{"compound": "isolated neutral Sc–Hf atom pair", "system": "lowest-lying state found, unrestricted orbitals", "method": "scalar-relativistic Hartree-Fock", "remark": "unlike r2SCAN's", "N↑ − N↓ at 1.6 Å separation": 5, "N↑ − N↓ at 2.2 Å separation": 3}
{"compound": "isolated neutral Li–Na atom pair", "system": "lowest-lying state found, unrestricted orbitals", "method": "scalar-relativistic ωB97M-V", "remark": "unlike r2SCAN's", "N↑ − N↓ at 0.07 Å separation": 0.00, "N↑ − N↓ at 0.2 Å separation": 0.00, "N↑ − N↓ at 0.25 Å separation": 0.00, "N↑ − N↓ at 0.3 Å separation": 0.00, "N↑ − N↓ at 0.35 Å separation": 0.00, "N↑ − N↓ at 0.4 Å separation": 0.00}
{"compound": "isolated neutral O–Ti atom pair", "system": "lowest-lying state found, unrestricted orbitals", "method": "scalar-relativistic LDA", "remark": "unlike r2SCAN's", "N↑ − N↓ at 0.45 Å separation": 0.00}
{"compound": "isolated neutral P–Y atom pair", "system": "lowest-lying state found, unrestricted orbitals", "method": "scalar-relativistic CCSD(T)", "remark": "unlike r2SCAN's", "N↑ − N↓ at 1.2 Å separation": 0.00, "N↑ − N↓ at 1.3 Å separation": 0.00, "N↑ − N↓ at 1.5 Å separation": 0.00}
{"compound": "isolated neutral Se–Ag atom pair", "system": "lowest-lying state found, unrestricted orbitals", "method": "scalar-relativistic r2SCAN", "N↑ − N↓ at 0.8 Å separation": 1, "N↑ − N↓ at 0.9 Å separation": 1, "N↑ − N↓ at 1 Å separation": 1, "N↑ − N↓ at 1.1 Å separation": 1, "N↑ − N↓ at 1.2 Å separation": 1, "N↑ − N↓ at 1.3 Å separation": 1}
{"compound": "isolated neutral Xe–Hf atom pair", "system": "lowest-lying state found, unrestricted orbitals", "method": "scalar-relativistic r2SCAN", "remark": "spin-contaminated, so the true ground state's may differ", "N↑ − N↓ at 0.45 Å separation": 0.00, "N↑ − N↓ at 1.5 Å separation": 0.00, "N↑ − N↓ at 1.6 Å separation": 0.00, "N↑ − N↓ at 1.8 Å separation": 2, "N↑ − N↓ at 2 Å separation": 2, "N↑ − N↓ at 2.2 Å separation": 2}
{"compound": "isolated neutral C–Ne atom pair", "system": "lowest-lying state found, unrestricted orbitals", "method": "scalar-relativistic r2SCAN", "remark": "spin-contaminated, so the true ground state's may differ", "N↑ − N↓ at 0.25 Å separation": 2}
{"compound": "isolated neutral Mg–Sb atom pair", "system": "lowest-lying state found, unrestricted orbitals", "method": "scalar-relativistic MP2", "remark": "unlike r2SCAN's", "N↑ − N↓ at 0.3 Å separation": 1}
{"compound": "isolated neutral Ti–Y atom pair", "system": "lowest-lying state found, unrestricted orbitals", "method": "scalar-relativistic PBE0", "remark": "unlike r2SCAN's", "N↑ − N↓ at 2 Å separation": 1, "N↑ − N↓ at 2.2 Å separation": 3}
{"compound": "isolated neutral Pd–Pb atom pair", "system": "lowest-lying state found, unrestricted orbitals", "method": "scalar-relativistic r2SCAN", "N↑ − N↓ at 1 Å separation": 2, "N↑ − N↓ at 1.1 Å separation": 2, "N↑ − N↓ at 1.2 Å separation": 2, "N↑ − N↓ at 1.3 Å separation": 2, "N↑ − N↓ at 1.4 Å separation": 2, "N↑ − N↓ at 1.5 Å separation": 2}
{"compound": "isolated neutral Ag–Hf atom pair", "system": "lowest-lying state found, unrestricted orbitals", "method": "scalar-relativistic LDA", "remark": "unlike r2SCAN's", "N↑ − N↓ at 0.7 Å separation": 3, "N↑ − N↓ at 1.8 Å separation": 1, "N↑ − N↓ at 2 Å separation": 1, "N↑ − N↓ at 2.2 Å separation": 1}
{"compound": "an isolated pair of neutral As and Y atoms", "system": "lowest electronic state found, spin-unrestricted", "method": "scalar-relativistic r2SCAN", "N↑ − N↓ at 2.2 Å separation": 0.00}
{"compound": "isolated neutral In–Tl atom pair", "system": "lowest-lying state found, unrestricted orbitals", "method": "scalar-relativistic PBE0", "remark": "unlike r2SCAN's", "N↑ − N↓ at 0.4 Å separation": 0.00}
{"compound": "an isolated pair of neutral Ga and Hg atoms", "system": "lowest electronic state found, spin-unrestricted", "method": "scalar-relativistic r2SCAN", "N↑ − N↓ at 1.4 Å separation": 1, "N↑ − N↓ at 1.5 Å separation": 1, "N↑ − N↓ at 1.6 Å separation": 1, "N↑ − N↓ at 1.8 Å separation": 1, "N↑ − N↓ at 2 Å separation": 1, "N↑ − N↓ at 2.2 Å separation": 1}
{"compound": "isolated neutral H–Ge atom pair", "system": "lowest-lying state found, unrestricted orbitals", "method": "scalar-relativistic r2SCAN", "N↑ − N↓ at 0.05 Å separation": 3, "N↑ − N↓ at 0.07 Å separation": 3, "N↑ − N↓ at 0.1 Å separation": 3, "N↑ − N↓ at 0.125 Å separation": 3, "N↑ − N↓ at 0.15 Å separation": 3, "N↑ − N↓ at 0.2 Å separation": 3}
{"compound": "isolated neutral K–Sb atom pair", "system": "lowest-lying state found, unrestricted orbitals", "method": "scalar-relativistic r2SCAN", "N↑ − N↓ at 2.2 Å separation": 0.00, "N↑ − N↓ at 2.4 Å separation": 2, "N↑ − N↓ at 2.6 Å separation": 2, "N↑ − N↓ at 2.8 Å separation": 2}
{"compound": "isolated neutral Cl–V atom pair", "system": "lowest-lying state found, unrestricted orbitals", "method": "scalar-relativistic r2SCAN", "N↑ − N↓ at 1.1 Å separation": 6, "N↑ − N↓ at 1.5 Å separation": 4, "N↑ − N↓ at 1.6 Å separation": 4, "N↑ − N↓ at 1.8 Å separation": 4, "N↑ − N↓ at 2 Å separation": 4}
{"compound": "an isolated pair of neutral Be and Ag atoms", "system": "lowest electronic state found, spin-unrestricted", "method": "scalar-relativistic r2SCAN", "N↑ − N↓ at 0.4 Å separation": 1, "N↑ − N↓ at 0.45 Å separation": 1, "N↑ − N↓ at 0.5 Å separation": 1, "N↑ − N↓ at 0.6 Å separation": 1, "N↑ − N↓ at 0.7 Å separation": 1, "N↑ − N↓ at 0.8 Å separation": 1}
{"compound": "isolated neutral K–Cr atom pair", "system": "lowest-lying state found, unrestricted orbitals", "method": "scalar-relativistic MP2", "remark": "unlike r2SCAN's", "N↑ − N↓ at 1.4 Å separation": 5}
{"compound": "isolated neutral Ge–Xe atom pair", "system": "lowest-lying state found, unrestricted orbitals", "method": "scalar-relativistic LDA", "remark": "unlike r2SCAN's", "N↑ − N↓ at 0.35 Å separation": 2, "N↑ − N↓ at 0.4 Å separation": 2, "N↑ − N↓ at 0.45 Å separation": 2}
{"compound": "isolated neutral Sc–Mn atom pair", "system": "lowest-lying state found, unrestricted orbitals", "method": "scalar-relativistic r2SCAN", "N↑ − N↓ at 0.5 Å separation": 2, "N↑ − N↓ at 0.6 Å separation": 0.00, "N↑ − N↓ at 0.7 Å separation": 0.00, "N↑ − N↓ at 0.8 Å separation": 0.00, "N↑ − N↓ at 0.9 Å separation": 0.00, "N↑ − N↓ at 1 Å separation": 0.00}
{"compound": "isolated neutral K–Ir atom pair", "system": "lowest-lying state found, unrestricted orbitals", "method": "scalar-relativistic MP2", "remark": "unlike r2SCAN's", "N↑ − N↓ at 2 Å separation": 0.00}
{"compound": "an isolated pair of neutral Tc and Ru atoms", "system": "lowest electronic state found, spin-unrestricted", "method": "scalar-relativistic r2SCAN", "remark": "spin-contaminated, so the true ground state's may differ", "N↑ − N↓ at 0.45 Å separation": 1, "N↑ − N↓ at 1.4 Å separation": 1, "N↑ − N↓ at 1.5 Å separation": 1, "N↑ − N↓ at 1.6 Å separation": 1, "N↑ − N↓ at 1.8 Å separation": 1, "N↑ − N↓ at 2 Å separation": 3}
{"compound": "isolated neutral Mn–Cs atom pair", "system": "lowest-lying state found, unrestricted orbitals", "method": "scalar-relativistic MP2", "remark": "less sure, as one determinant describes the pair poorly; unlike r2SCAN's", "N↑ − N↓ at 2.2 Å separation": 2}
{"compound": "isolated neutral P–I atom pair", "system": "lowest-lying state found, unrestricted orbitals", "method": "scalar-relativistic ωB97M-V", "remark": "unlike r2SCAN's", "N↑ − N↓ at 0.35 Å separation": 0.00}
{"compound": "isolated neutral He–Xe atom pair", "system": "lowest-lying state found, unrestricted orbitals", "method": "scalar-relativistic r2SCAN", "N↑ − N↓ at 2.2 Å separation": 0.00, "N↑ − N↓ at 2.4 Å separation": 0.00, "N↑ − N↓ at 2.6 Å separation": 0.00, "N↑ − N↓ at 2.8 Å separation": 0.00, "N↑ − N↓ at 3 Å separation": 0.00, "N↑ − N↓ at 3.25 Å separation": 0.00}
{"compound": "isolated neutral O–Ge atom pair", "system": "lowest-lying state found, unrestricted orbitals", "method": "scalar-relativistic LDA", "remark": "unlike r2SCAN's", "N↑ − N↓ at 0.5 Å separation": 0.00}
{"compound": "isolated neutral Al–Os atom pair", "system": "lowest-lying state found, unrestricted orbitals", "method": "scalar-relativistic r2SCAN", "remark": "spin-contaminated, so the true ground state's may differ", "N↑ − N↓ at 1.4 Å separation": 1, "N↑ − N↓ at 1.5 Å separation": 1}
{"compound": "isolated neutral Ag–Au atom pair", "system": "lowest-lying state found, unrestricted orbitals", "method": "scalar-relativistic r2SCAN", "N↑ − N↓ at 0.4 Å separation": 2, "N↑ − N↓ at 0.45 Å separation": 2, "N↑ − N↓ at 0.5 Å separation": 2, "N↑ − N↓ at 0.6 Å separation": 0.00, "N↑ − N↓ at 0.7 Å separation": 0.00, "N↑ − N↓ at 0.8 Å separation": 0.00}
{"compound": "isolated neutral Nb–Tc atom pair", "system": "lowest-lying state found, unrestricted orbitals", "method": "scalar-relativistic MP2", "remark": "unlike r2SCAN's", "N↑ − N↓ at 0.45 Å separation": 0.00, "N↑ − N↓ at 0.5 Å separation": 0.00, "N↑ − N↓ at 0.6 Å separation": 0.00, "N↑ − N↓ at 0.7 Å separation": 0.00}
{"compound": "isolated neutral Cd–Hf atom pair", "system": "lowest-lying state found, unrestricted orbitals", "method": "scalar-relativistic r2SCAN", "N↑ − N↓ at 0.9 Å separation": 4, "N↑ − N↓ at 1 Å separation": 4, "N↑ − N↓ at 1.1 Å separation": 4, "N↑ − N↓ at 1.2 Å separation": 4, "N↑ − N↓ at 1.3 Å separation": 4, "N↑ − N↓ at 1.4 Å separation": 4}
{"compound": "an isolated pair of neutral I and Hf atoms", "system": "lowest electronic state found, spin-unrestricted", "method": "scalar-relativistic LDA", "remark": "unlike r2SCAN's", "N↑ − N↓ at 0.4 Å separation": 3, "N↑ − N↓ at 1.6 Å separation": 1}